Simulation summary

KInCl$_3$ [#146] by MS0 → average volume per atom 32.0 Å^3/atom
CaAl$_2$C$_2$ [#164] by LDA → average volume per atom 12.4 Å^3/atom